DFT results

cubic SrF2 in Fm-3m, (311) surface, 10.6 Å film / LDA / electron affinity: 1.88 eV
zinc-blende AlP in F-43m, (110) surface, 17.5 Å film / HSE06@PBE / theoretical band gap: 1.89 eV [experiment: bulk AlP (F-43m): band gap = 2.45 eV (300 K)]
MoSSe in Pm, monoclinic, atomically thin sheet, 2 monolayers / PBE+D3(BJ) (remark: doubtful) / electron affinity: 4.32 eV
germanium-I / r²SCAN0 / theoretical widest gap near the Fermi level: 1.327 eV / theoretical gap between filled and empty levels: 1.327 eV
Mn5Si3-type Si$_{3}$Y$_{5}$, substitutional In impurity at the Si site (In$_\text{Si}$), site fraction 1/12 / rev-vdW-DF2 / density of states within about 0.4 eV of the Fermi level: 0.691 states/eV per atom
Co$_{2}$Cu$_{3}$ in Immm, orthorhombic / PBEsol / lattice constant a: 2.487 Å / lattice constant b: 3.489 Å / lattice constant c: 12.60 Å / density: 9.371 g/cm³ / mean distance to the nearest neighbour: 2.437 Å / shortest distance between two atoms: 2.411 Å
Ba$_{3}$Ge$_{2}$Pb$_{7}$ in C2/m, monoclinic / PBE (remark: doubtful: the cell and its end members may not have kept one structure) / energy of mixing from BaPb3 and BaGe3 in the R-3m structure: 25.06 meV/atom
ordered W$_{0.5}$Mo$_{0.5}$S$_{2}$ in P$\bar{6}$m2, hexagonal, neutral missing Mo atom (V$_\text{Mo}$), supercell of 24 atoms / PBE+D3(BJ) (remark: doubtful: the moment doesn't fit the electron count, so bands are partly filled on this k-mesh) / theoretical gap between filled and empty levels: 0.000 eV